DFT results

| Compound | Symmetry | Case | Method | Remark | Result | experiment |
|---|---|---|---|---|---|---|
| rocksalt NbC | - | in the unit cell of NbN | MACE-MPA-0 (machine-learned potential) | - | longitudinal wave speed c_L in a polycrystal 9.079 km/s; transverse sound velocity v_t of the polycrystalline aggregate 4.970 km/s; elastic Debye temperature θ_D 741.5 K | unstrained NbC (NaCl type, Fm-3m): Debye temperature 740 K (from elastic constants) |
| SnGeO4 | Pnc2 | +1.5% biaxial strain in the (001) plane | PBE0@PBE | - | calculated E_gap 3.58 eV | - |
| MgZn3O4 | Cc | - | GGA-PBEsol | - | mass density 4.981 g/cm3; mean nearest-neighbor separation 1.968 Å; unit-cell edge length a 6.487 Å; b-axis lattice constant 11.24 Å; cell length c 6.120 Å; interaxial angle β in the conventional cell 121.7 degrees | - |
| Sr2CuO4 | I4/mmm, no. 139 | -3% [001] uniaxial strain | LDA | doubtful | density of electronic states g(E) within roughly 0.2 eV on either side of the Fermi level 0.429 states/eV per atom | - |
| ordered In0.8Al0.2P | R3m, no. 160 | - | MACE-MPA-0 (machine-learned potential) | - | formation energy from the elements -0.29 eV atom⁻¹ | - |
| ordered AlP0.25As0.75 | Cm, no. 8 | - | PW91 | doubtful | effective mass of electrons 0.32 m_e | - |
| TaO2F | P42/mmc, no. 131 | (001) in-plane biaxial strain of +3% | HSE06@PBE | - | calculated smallest valence-to-conduction band gap at the same k-point 4.160 eV | unstrained TaO2F (Pm-3m): optical gap 4.1 eV (powder, diffuse reflectance) |
| BaTiTe3 | P63/mmc, no. 194 | (0001) in-plane biaxial strain of +2% | rSCAN | - | calculated E_gap 0.00 eV | - |
| Pt2SiO4 | Fd-3m, no. 227 | - | WC | - | density of electronic states g(E) within roughly 0.4 eV on either side of the Fermi level 0.990 states/eV per atom | - |
| Fe3CoB2 | Fmm2 | +0.8% biaxial strain in the (010) plane | LDA | - | atomic volume 8.3 Å^3/atom | - |
| Cu2AuCl3 | P-3m1, no. 164 | - | GGA-PBEsol | - | formation energy from the elements -0.15 eV atom⁻¹ | - |
| GaAl2N3 | P3m1, no. 156 | ordered, space group P3m1, 17% unlike pairs | GGA-PBEsol | - | mass density 4.261 g/cm3; mean nearest-neighbor separation 1.906 Å; unit-cell edge length a 3.136 Å; cell length c 15.17 Å | - |
| KLiSe | P4/nmm | - | GGA-PBEsol | - | static k value 8.3 | - |
| Ru2PtCoAl | I4mm | - | GGA-PBEsol | - | mass density 12.20 g/cm3; mean nearest-neighbor separation 2.574 Å; unit-cell edge length a 2.722 Å; cell length c 17.76 Å; mean distance between the cobalt site and the 8 closest atoms 2.573 Å | - |
| NbSeTe | - | two-dimensional (2D) nanosheet | SevenNet-l3i5 (machine-learned potential) | - | lowest optical phonon frequency at Γ (imaginary shown as negative) 90.21 1/cm | - |
| SrPbHf2O6 | P4/mmm | - | HSEsol | - | calculated smallest valence-to-conduction band gap at the same k-point 4.552 eV | - |